Simulation summary

| Compound | Space group | System | Functional | Remark | Result |
|---|---|---|---|---|---|
| Ge | - | substitutional Y atom, chemical potentials referenced to the elemental phases | r²SCAN with HSE06 band edges | an unsure finite-size correction; not checked against measurements | defect formation energy at mid-gap 1.21 eV; defect charge state q (EF at midgap) -1 e |
| amorphous Si3N4 with 4.3 NH2 and 4.3 NH per nm² | - | reaction RuO4 → RuO4* (in which the surface's Si-N bond parts) at a full inhibitor layer of benzenethiol (bound by PhSH + NH2* → C6H5S* + NH3; 3.4 per nm²), 1.16 nm² cell | r²SCAN+rVV10 | not checked against measurements; from a constrained structure, not a true saddle; its edge-sharing tetrahedra may be unusually reactive; one patch of a glass that a learned potential made; the slab has a lower form | TS energy relative to separated reactants 2.49 eV; activation barrier relative to the adsorbed state 2.86 eV; inhibitor-induced shift in transition-state energy (inhibited minus uninhibited surface, each at its best site) 2.09 eV |
| amorphous In-Ga-Zn oxide (In:Ga:Zn = 3:1:1) | - | In atom (bonded to 4 O; 3.79 Å from the defect) at interstitial H (charge -1; as a hydroxyl; nearest metals In at 2.6 Å, In at 2.6 Å, In at 3.2 Å, Ga at 3.3 Å and Zn at 3.7 Å) | DFT (r2SCAN) | such values missed their lab check, which had only other elements; a learned potential made the glass; metals trap two of the electrons, and in HSE06 such forms are almost never as stable as charge +1 | ¹¹⁵In NQCC (C_Q) 200 MHz; quadrupolar asymmetry parameter ηQ 0.40 |
| GaN | - | Ga vacancy defect adjacent to H at an interstitial site, charge -1, C1 but nearly Cs symmetry, local vibrational mode: the highest of 4, mainly a stretch of N-H | DFT (r2SCAN) | - | 1D anharmonic fundamental frequency along this mode 3107 cm-1; first overtone ν02 (anharmonic) 6037 cm-1; anharmonic fundamental ν01 after H → D isotopic substitution 2305 cm-1; ν(H)/ν(D) (anharmonic) 1.348; relative anharmonic shift from the harmonic wavenumber -5.2 % |
| aqueous half-reaction [Ru(C6H5N3)(H2O)5]³⁺ + e⁻ ⇌ [Ru(C6H5N3)(H2O)5]²⁺ | - | ligand, in any protonation state: benzotriazole | ωB97M-V/SMD//B3LYP-D4 with no outer waters and a literature proton hydration energy | this method missed its lab check; the method's mean absolute error on like measurements is 0.49 V | standard reduction potential vs. SHE 1.13 V |
| gaseous MoO2FCl | - | name: chlorofluorodioxomolybdenum | r²SCAN-D4//ωB97X-D3(BJ) | not checked against measurements | vertical ionization energy 11.87 eV; ionization energy (adiabatic) 11.59 eV; VEA 1.25 eV; adiabatic electron affinity 2.13 eV; vertical electron detachment energy of the anion 2.65 eV |
| SrNi3Ge2 | P63/mmc, hexagonal | crystal structure from r2SCAN | HSE06 + Boltzmann transport with a constant mean free path | the same calculation in r2SCAN missed its lab check; so anisotropic that a polycrystal's value can lie far from the mean | effective carrier density derived from the magnitude of the averaged Hall coefficient at 295 K 1.55 ×10²² cm⁻³; μH/λ at 295 K (mean free path λ in nm) 3.05 cm²/Vs |
| gaseous InH3(PMe3) | - | name: trihydrido(trimethylphosphine)indium | PBE0-D3(BJ)//ωB97X-D3(BJ) | not checked against measurements | vertical ionization energy 9.01 eV; adiabatic IE to a weakly bound cationic complex of fragments 6.76 eV |
| In-Ga-O in the amorphous phase (In:Ga at. ratio 1:2) | - | O atom (bonded to 1 In and 2 Ga; 2.74 Å from the defect) at interstitial H (charge -1; as H on metal; nearest metals Ga at 1.8 Å, In at 1.9 Å, In at 2.7 Å, Ga at 2.9 Å and Ga at 3.4 Å) | DFT (r2SCAN) | such values missed their lab check; a learned potential made the glass; usually not the lowest form at this charge | oxygen-17 quadrupolar coupling C_Q 3.40 MHz; quadrupolar asymmetry parameter ηQ 0.53 |
| atomic Cl adsorbed on Al-terminated θ-CuAl2(001) precovered with 6.8 CH3 per nm² | - | 1.46 nm² cell | r²SCAN+rVV10//rev-vdW-DF2 | the same calculation in rev-vdW-DF2 missed its lab check on clean surfaces; the surface itself rearranges | surface binding energy of the adsorbate, Eb (negative if bound) -3.52 eV; adsorption energy difference from the bare surface (positive if weaker) 0.39 eV |
| F-loss channel forming CFI⁻ in DEA to gaseous CF2I | - | - | r²SCAN-D4//ωB97X-D3(BJ) | not checked against measurements | thermodynamic threshold energy at 0 K 2.60 eV |
| t-Hf0.5Zr0.5O2:Sc (P42/nmc) with 6.25% Sc on the cation sublattice and 1.56% charge-compensating V_O on the O sublattice | - | coherent with the (111) plane of the polar phase at +2% biaxial strain, in its own most stable orientation, one SQS supercell (Hf15Zr15Sc2O63) | DFT (LDA) | not checked against measurements; the tetragonal cell is distorted, and is tetragonal only on average | tr(ε∞)/3 5.29 |
| H-loss channel forming WH4⁻ in DEA to gaseous WH5 | - | - | CCSD(T)//ωB97X-D3(BJ) | not checked against measurements | thermodynamic threshold energy at 0 K 1.35 eV |
| gaseous ZrCpH3 | - | name: (cyclopentadienyl)trihydridozirconium | r²SCAN-D4//ωB97X-D3(BJ) | not checked against measurements | vertical ionization energy 9.25 eV; adiabatic ionisation energy to the rearranged cation 7.10 eV; VEA 0.33 eV; adiabatic electron affinity 0.70 eV; vertical electron detachment energy of the anion 0.97 eV |
| Nb2CS2 | R-3m | r2SCAN structure | hybrid DFT (HSE06) | without dispersion, so weakly bound layers or chains may lie too far apart | a-axis ρ₀λ figure of merit in the constant-mean-free-path approximation 13.3 ×10⁻¹⁶ Ω m²; ρ₀λ product along c (constant mean free path approximation) 221 ×10⁻¹⁶ Ω m²; ρλ product (constant mean free path, from the direction-averaged conductivity) 19.3 ×10⁻¹⁶ Ω m² |
| bare m-HfO2(-111) surface | - | C atom (bonded to 2 H, C and Al, and to Hf of the surface) of intact adsorbed AlEt3, 0.76 nm⁻² coverage | PBEsol ΔSCF on r²SCAN+rVV10 geometries | not checked against measurements | C 1s core-level shift vs. C bonded to 2 H, C and Al in gas-phase Al(C2H5)3 -0.61 eV |